First-principles data

LDA+U run on orthorhombic MgCuP in Pnma, neutral vacancy on the P sublattice, supercell size: 24 atoms finished: theoretical ε(lowest unoccupied) − ε(highest occupied) = 0.000 eV
vdW-DF-C09 run on monoclinic Sn2Ge5Si5 in Pm finished: theoretical ε(lowest unoccupied) − ε(highest occupied) = 0.028 eV
PBE run on Y2PdNiBi2 in R3m, neutral Ni-on-Pd antisite, 24-atom cell finished: theoretical ε(lowest unoccupied) − ε(highest occupied) = 0.115 eV
PBE0 run on Mo2SeTe3 in P3m1, Bi substituting for Te (site 2 of 3), 16.7% Bi finished: theoretical ε(lowest unoccupied) − ε(highest occupied) = 0.000 eV
LDA run on rhombohedral ordered GaP0.4As0.2Sb0.4 in R3m finished: theoretical ε(lowest unoccupied) − ε(highest occupied) = 0.000 eV
HSE06@PBE run on monoclinic Si2CO6 in C2, substitutional N impurity at the C site, 1/6 substitution finished: theoretical ε(lowest unoccupied) − ε(highest occupied) = 2.787 eV, total spin moment ms of the cell = 1 μB, maximum spin magnetic moment on a single atom = 0.184 μB
rev-vdW-DF2 run on triclinic SnSi2Ge3 in P1, substitutional Al impurity at the Sn site (site 2 of 2), 1/4 substitution finished: theoretical ε(lowest unoccupied) − ε(highest occupied) = 0.000 eV
LDA run on rhombohedral ordered PbS0.5Se0.5 in R-3m, neutral Pb on the Se site, supercell size: 28 atoms finished: theoretical ε(lowest unoccupied) − ε(highest occupied) = 0.000 eV
AM05 run on rhombohedral GeS in R3m, neutral H interstitial defect, supercell size: 32 atoms finished: theoretical ε(lowest unoccupied) − ε(highest occupied) = 0.000 eV
RPBE run on hexagonal MoSeTe in P-6m2, neutral vacancy on the Mo sublattice (next to 6 Se), supercell size: 24 atoms (remark: doubtful: the moment doesn't fit the electron count, so bands are partly filled on this k-mesh) finished: theoretical ε(lowest unoccupied) − ε(highest occupied) = 0.000 eV
PBEsol+D3 run on monoclinic In2Ga6Te2SbSe5 in Cm, dopants far apart finished: theoretical ε(lowest unoccupied) − ε(highest occupied) = 0.000 eV
PBEsol run on trigonal ordered HgSe0.5Te0.5 in P3m1, substitutional Al impurity at the Hg site (next to 3 Se and 1 Te), 1/18 substitution finished: theoretical ε(lowest unoccupied) − ε(highest occupied) = 0.000 eV